DFT results

Within r2SCAN meta-GGA, C4CrSc3 (Immm) is found to have a log moment slope with log volume of 0.93 and a hydrostatic bulk modulus of 172 GPa.